Calculated properties

Calculations on interstitial H in amorphous In-Ti-O with an In/Ti atomic ratio of 5/1 (Fermi level at the conduction band minimum, against ½H2) with HSE06 (relaxed in HSE06) (remark: a learned potential made the glass; the activation energy is too high, to judge by measurements on In-Ga-Zn oxides) yield a sample-to-sample σ of the lowest-site formation energy plus long-range migration barrier, q = +1 of 0.07 eV. With rev-vdW-DF2, we obtain for H2_ad → 2 H_ad on Ru(10-15) with a preadsorbed H layer of 14.8 atoms nm⁻² (1.35 nm² cell) (remark: this method missed its lab check on clean surfaces' barriers; the layer has a lower arrangement that the search missed) a transition-state level on the energy profile, with the gas-phase reactant as zero of -0.27 eV and a transition-state energy relative to that on the clean surface, both referenced to the gas phase of 0.23 eV. Calculations on the reaction cyclo[C(CH2)CCHCHCH]* → cyclo[C(CH)CCHCHCH]* + H* on Si-terminated PtSi(011) (axes b < a < c) precovered with 15.8 Si per nm² (1.58 nm² cell) with rev-vdW-DF2 (remark: this method missed its lab check on clean surfaces' barriers; the surface itself rearranges; the layer rearranges into a higher form than its reference, and a lower one may exist; the search may have missed a lower arrangement of the layer) yield an Ea from the adsorbed reactant of 1.40 eV and a transition-state energy relative to that on the clean surface, both referenced to the gas phase of -0.19 eV. With HISS, we obtain for interstitial oxygen near the interface between amorphous HfO2 and the underlying amorphous In2O3 (3.0 Å into the amorphous HfO2 from interface 2, bonded to 3 Hf + 1 O at charge 0, bonded to 3 Hf at charge -2) (remark: one site in one model; the same calculation in HSE06 missed its lab check) a thermodynamic transition level ε(0/-2) relative to the valence band maximum of amorphous In2O3 of 2.22 eV. With binary-encounter-Bethe (BEB) theory on Hartree-Fock orbitals with an ωB97M-V threshold, we obtain for gaseous AlMe3(NCMe) (name: (acetonitrile)trimethylaluminium) (remark: this method missed its lab check) a maximum total electron-impact ionization cross section of 19.1 Å². With G0W0@r2SCAN + r2SCAN relaxation energies, we obtain for a cerium dopant on a hafnium site (Ce_Hf) in HfZrO4 (HZO) (space group No. 4) (an ordered alloy) (remark: less sure for a partly filled d or f shell; the host's gap may be too narrow; not converged with the cell's size; not checked against measurements) a trap level Et − Ev (0/1-) of 3.50 eV. Calculations on an ordered monolayer of the amine C8H19N (R-NH2 → RNH2*, R = octyl) on clean RuAl(110) with rev-vdW-DF2 (remark: this kind of calculation missed its lab check; r2SCAN+rVV10's magnetism here may be an artefact) yield an optimal packing density among 3.19, 3.99 and 5.32 (lowest energy per molecule) of 3.19 molecules/nm². Calculations on Al on Si's site next to Y on Zr's site in ZrSiO4 (space group I41/amd) (charge -1, spin 1/2, about Cs symmetry, nucleus: Zr with 8 O at 2.11 to 2.28 Å, 2.28 Å from the atom with the most spin) with DD-PBE0 on HSE06 geometries (remark: the isotropic part is numerically unsure by about 3 MHz; the isotropic part lacks core polarization) yield an isotropic ⁹¹Zr HFCC of 8.34 MHz. Calculations on a surface Ta atom (bonded to 2 H and 10 Ta, and to C and Si of the adsorbate; 0.2 Å above the adsorbate-free surface's top heavy atom) beside the adsorbed product of the step SiHMe3 → SiMe3* + H* on Ta(110) (clean surface) (coverage 0.81 per nm²) with PBEsol ΔSCF on r2SCAN+rVV10 geometries (remark: its lab check passed, but had no case like this; the product may have lower forms) yield a Ta 4f7/2 core-level binding energy (CLBE, Fermi-level reference, aligned to one measured peak) of 22.24 eV and a ΔEB(Ta 4f7/2) relative to the substrate line of 0.67 eV. With r2SCAN+rVV10//rev-vdW-DF2, we obtain for Ir(CH2CHCH2)(ads) → Ir(CH2CHCH)(ads) + H(ads) on the Ir(100) surface (remark: the same calculation in rev-vdW-DF2 missed its lab check) an Ea from the adsorbed reactant of 0.26 eV. With HSE06 on r2SCAN geometries, we obtain for an O atom (bonded to 2 In and 1 Ga; 2.72 Å from the defect) at an O vacancy (charge +2; the missing O was bonded to 2 In and 2 Ga; nearest metals In at 1.8 Å, Ga at 2.1 Å, In at 2.2 Å, Ga at 2.6 Å and Ga at 3.4 Å) in amorphous In-Ga-O with In:Ga = 2:1 (remark: such values missed their lab check; a learned potential made the glass; includes a lasting rearrangement of the glass) a nuclear quadrupole coupling constant C_Q of ¹⁷O of 4.58 MHz. Calculations on the TS of the ligand exchange MoH(O)2Br(g) + AlH3(g) → MoH2(O)2(g) + AlH2Br(g) (singlet path, step 1 of 2) with ωB97X-D3(BJ) yield an Al–Br distance (bond formed in the reaction) of 3.86 Å and an Al–Br Mayer BO (bond made in the reaction) of 0.00.